formula  symmetry  system  functional  remark  result
wz-Ga0.75Sc0.25N with a cation-site La concentration of 4.17%  -  zero stress, single Ga34Sc12La2N48 SQS, lowest-energy unconstrained switching path found, 48 f.u. reversed  DFT-r2SCAN  not checked against measurements  energy barrier for polarization reversal 81.6 meV per formula unit
aqueous cleavage of the Si-F bond of Si(OH)3-F by water (helped by NH4⁺)  -  3 additional explicit water molecules, 1 M etchant, associative mechanism  PBE0-D3(BJ)/SMD//B3LYP-D4  this method missed its lab check  Gibbs energy change ΔG for forming the prereaction complex from the separated reactants at 25 °C 8.7 kJ mol⁻¹; ΔG of TS1 for Si-O bond formation at 25 °C with respect to the separate reactants 44.8 kJ mol⁻¹; ΔG of the first intermediate (adduct) vs. separated reactants at 25 °C 39.1 kJ mol⁻¹; Gibbs free energy change from the separated reactants to the second intermediate, an adduct, at 25 °C 44.3 kJ mol⁻¹; relative Gibbs energy of transition state 3 (Si-F cleavage and 2 H transfers, separated reactants = 0, 25 °C) 72.1 kJ mol⁻¹; Gibbs free energy of the product complex relative to the separated reactants at 25 °C 27.8 kJ mol⁻¹
HfSiO4 in the amorphous state  -  one Ar atom, one amorphous cell, at its Hf3Si4O7 ring bottleneck, nearest atom 1.53 Å from the center in the gas-free matrix, minimum penetrant–matrix distance Ar–O 2.58 Å  PBE0-D3(BJ) on r2SCAN+rVV10 geometries  not checked against measurements; a learned potential made the glass  ETS − E_gas for permeation (TS: highest point of the easiest path through the glass, gas: free-gas reference state) 2.33 eV; diffusion activation energy ED (maximum along the most favourable pathway through the glass, measured from the most stable site) 2.52 eV
hexagonal lanthana  -  missing lanthanum atom, μ_tot(q = 0) = 1 μB, μ_tot(q = -1) = 0 μB, q = 0 in a metastable atomic configuration  HISS  the same atoms are lower as another defect; the host also self-traps holes; such barriers missed their lab check, and real ones can be far lower  Marcus barrier height for hole trapping at the defect with charge -1 0.00 eV
surface-bound Al(CH3CH(CH2)CH3)F on the (110) facet of Al3Ti terminated by aluminum atoms  -  -  rev-vdW-DF2  -  d(Al_ads–Ti_surf), shortest 2.69 Å; minimum Al-Al bond length between adsorbate and surface 2.79 Å; d(F_ads–Al_surf), shortest 1.88 Å; adsorbate Al–C bond length 1.98 Å; carbon–carbon bond length in the adsorbate 1.53 Å; adsorbate Al–F bond length 1.88 Å
amorphous In-Ga oxide (In:Ga = 1:5)  -  In atom (bonded to 5 O at 2.08 to 2.26 Å), defect-free, quenched sample 1  r2SCAN with semicore states  such values missed their lab check, which had only other elements; a learned potential made the glass  indium-115 quadrupolar coupling C_Q -325 MHz
reaction CH2C(C)CH2* → CH2C(C)CH* + H* on Al-terminated RuAl(100) precovered with 1.9 tmm per nm²  -  1.07 nm² cell, tmm: trimethylenemethane  harmonic transition-state theory on RPBE//rev-vdW-DF2  -  log10(kf/s⁻¹) at 200 °C -5.4; log10(kf/s⁻¹) at 300 °C -2.2; log10(kf/s⁻¹) at 400 °C 0.1; log10 of the reverse rate coefficient in s⁻¹ per surface site at 300 °C, for unit coverages of the reacting species 9.4
bixbyite In2O3  Ia-3  Si on In's site next to interstitial H, charge +2, C1 symmetry, local vibrational mode: the 6th highest of 7  DFT-r2SCAN  its lab check passed, but had no case like this  ω_harm 749 cm⁻¹; harmonic vibrational frequency with silicon-30 substituted for the defect's silicon-28 atom 740 cm⁻¹
gas-phase dissociation Fe(CO)3(SMe2) → Fe(CO)2(SMe2) + CO  -  -  B2GP-PLYP-D3(BJ)//ωB97X-D3(BJ)  not checked against measurements; a ground state's spin is unsure; spin-contaminated; an electronic state is unsure  BDE(0 K) 2.04 eV
adsorbate-free C54-TiSi2(001) with respect to amorphous SiO2 with 4.1 surface OH groups/nm²  -  initial uptake of HfCl4 after the inhibitor 3-hexyne (100 Pa; a layer with a one-molecule gap in each cell wherever it stays), precursor partial pressure 10 Pa  transition-state theory on optB88-vdW//r2SCAN+rVV10 (no better than guessing on published processes)  r2SCAN+rVV10 missed its lab check on sticking probabilities; first steps on ideal surfaces, not a film's selectivity; one patch of a glass that a learned potential made; the slab has a lower form; this approach missed its lab check on selectivity; uptake on TiSi2(001) may be too high  log₁₀(r(TiSi2(001))/r(SiO2)), T = 150 °C 0.0; log₁₀(r(TiSi2(001))/r(SiO2)), T = 250 °C 0.0; log₁₀(r(TiSi2(001))/r(SiO2)), T = 350 °C 0.1
the reaction Ru(PF3)5(g) + 15 HCHO(g) → Ru(s) + 15 CO(g) + 5 PH3(g) + 15 HF(g)  -  -  ωB97M(2) with measured sublimation enthalpies  the same calculation in ωB97M-V missed its lab check  ΔrH(298 K) 9.87 eV
In-Ga-Zn oxide (amorphous, 3:1:1 metal atomic ratio)  -  O atom (bonded to 4 In; 3.38 Å from the defect) at interstitial H (charge -1; as H on metal; nearest metals In at 1.8 Å, Ga at 1.8 Å, In at 3.1 Å, Ga at 3.1 Å and In at 3.4 Å)  LAK on r2SCAN geometries  such values missed their lab check; a learned potential made the glass; usually not the lowest form at this charge  C_Q(¹⁷O) -2.30 MHz
amorphous Al2O3 film surface with an areal OH density of 7.2/nm²  -  reaction [C2H5O]* + MoCl5 → Cl* + [C2H5O]MoCl4 at a full inhibitor layer of ethanol (bound by EtOH + OH* → C2H5O* + H2O; 5.4 per nm²), 1.11 nm² surface unit cell, gas-phase pressure of 10 Pa  transition-state theory on HSE06-D3(BJ)//r2SCAN+rVV10  not checked against measurements; from a constrained structure, not a true saddle; in the adsorbed product the ligand only bridges to the surface; one patch of a glass that a learned potential made; the slab has a lower form; with estimated vibrations  lg(k_rev/s⁻¹), T = 400 °C 3.3
O-vacancy defect in an a-In-Zn-O film composition of In:Zn = 2:1 (atomic)  -  S2 (168-atom structural model)  HISS + transition-state theory with r2SCAN prefactors  a learned potential made the glass; not checked against measurements; the highest saddle's energy is only estimated  log₁₀(D / cm² s⁻¹) in charge state +2 at 100 °C -17.9; log₁₀(D / cm² s⁻¹) in charge state +2 at 200 °C -14.1; log₁₀(D / cm² s⁻¹) in charge state +2 at 300 °C -11.6; log₁₀(D / cm² s⁻¹) in charge state +2 at 400 °C -9.9
orthorhombic titanium disilicide (TiSi2)  #70  N_i migration, a < b < c setting, along [010], where transport is fastest, in 1 bar NH3 + 1 bar H2, extrapolated from the dilute limit with compound formation ignored  r2SCAN+rVV10 + harmonic transition-state theory on rescaled r2SCAN geometries and vibrations  not checked against measurements  log10 P (permeability in atoms/m/s, T = 100 °C) -5.3; log10 P (permeability in atoms/m/s, T = 400 °C) 7.7; log10 P (permeability in atoms/m/s, T = 800 °C) 13.9
an isolated pair of neutral Li and Ge atoms  -  lowest electronic state found, classical scattering by the repulsive part of the potential, by centre-of-mass energy  scalar-relativistic Hartree-Fock  not checked against measurements  momentum transfer cross-section σmt at a collision energy of 100 eV 1.70 Å²; momentum transfer cross-section σmt at a collision energy of 300 eV 0.860 Å²; momentum transfer cross-section σmt at a collision energy of 1000 eV 0.335 Å²; momentum transfer cross-section σmt at a collision energy of 3000 eV 0.127 Å²
HF attack on a Si(OSiH3)(OH)2-OSiH3 cluster representing SiO2 with Si–O bond rupture in aqueous medium  -  3 additional explicit water molecules, 1 M etchant, associative mechanism  LC-ωPBE-D3(BJ)/SMD//B3LYP-D4  this method missed its lab check  Gibbs energy change ΔG for forming the prereaction complex from the separated reactants at 25 °C 17.9 kJ mol⁻¹; ΔG‡(TS1) relative to separated reactants (Si–F formation + 2 H transfers, 25 °C) 57.2 kJ mol⁻¹; ΔG of the first intermediate (adduct) vs. separated reactants at 25 °C 47.1 kJ mol⁻¹; Gibbs free energy change from the separated reactants to the second intermediate, an adduct, at 25 °C 43.8 kJ mol⁻¹; Gibbs free energy of TS3 (Si-O bond cleavage) relative to the separated reactants at 25 °C 50.7 kJ mol⁻¹; Gibbs free energy of the product complex relative to the separated reactants at 25 °C 16.8 kJ mol⁻¹
the reaction N(CH3)2* + HCOOH* → HN(CH3)2* + HCOO* on Mo(110)  -  -  harmonic transition-state theory on RPBE//rev-vdW-DF2  -  log10 of the forward reaction rate per site in s⁻¹ at unit coverages and 200 °C 7.1; log10 of the forward reaction rate per site in s⁻¹ at unit coverages and 300 °C 8.2; log10 of the forward reaction rate per site in s⁻¹ at unit coverages and 400 °C 8.9; log10 of the reverse rate coefficient in s⁻¹ per surface site at 300 °C, for unit coverages of the reacting species 3.3
cubic tungsten (W)  #229  hydrogen atoms inserted at random interstitial positions, 3.0 defects per 100 lattice sites  DFT-PBEsol  -  calculated density 19.6 g/cm³; volume change relative to the perfect crystal with the same number of lattice sites (uncertainty at least 0.5 percentage points) 0.5 %
single Cu adatom on suspended single-layer 1H-MoS2 in which one vertical S pair is replaced by O  -  -  RPBE on r2SCAN+rVV10 geometries  not checked against measurements  penetration barrier through the sheet from the landing site 4.15 eV
Si(111), with one H on each top Si atom  -  O atom (bonded to Ru, and to Si of the surface; one of 2 alike) of intact adsorbed RuO4, coverage 0.87 per nm²  r2SCAN ΔSCF on r2SCAN+rVV10 geometries  its lab check passed, but had no case like this; at best metastable, as a reacted form is lower; a bond of the surface opens; less sure, as electrons probably drifted into a level that the hole pulls down  O 1s binding energy (referenced to the vacuum level of the adsorbate-free surface, calibrated to one measured line) 535.68 eV
near-interfacial oxygen vacancy in the Al2O3/GaN(0001) system  -  GaN(000-1)/a-Al2O3, N face, interface 2, 3.2 Å into a-Al2O3, site coordinated by 3 Al  TASK  one site in one model; includes a wider rearrangement of the stack; not converged with the cell's size; a lower structure may be missing; the same calculation in HSE06 missed its lab check  effective correlation energy U for defect charge q = +1 0.59 eV
one Sr atom on free-standing monolayer 1H-MoS2 with one S vacancy in the upper face  -  -  RPBE on r2SCAN+rVV10 geometries  the same calculation in r2SCAN+rVV10 missed its lab check  adsorption energy at the most stable site, relative to the isolated atom (positive = bound) 3.12 eV; energy at the global minimum site vs. adatom on the pristine sheet -2.57 eV
dried a-SiO2 with strained, exposed Si sites and 1.4 free OH/nm²  -  HfCl4 adsorbed on a full inhibitor layer of butanethiol (bound by BuSH → C4H9S* + H*; 0.7 per nm²), 1.45 nm² surface unit cell, gas-phase pressure of 10 Pa  transition-state theory on ωB97M-V//r2SCAN+rVV10  not checked against measurements; one patch of a glass that a learned potential made; the slab has a lower form; with estimated vibrations  log10 of the fractional coverage of physisorbed or chemisorbed intact molecules in equilibrium with the gas at 250 °C, not counting reactions -2.3